Calculated properties

Task: estimate the PET-OMAD-S (machine-learned potential) result for ordered NbS₁.₅Se₀.₅ [P3̄m1] (remark: doubtful: it includes the strain energy of another functional's geometry).
Answer: energy relative to the P-6m2 order with 15% unlike pairs -1.839 meV/atom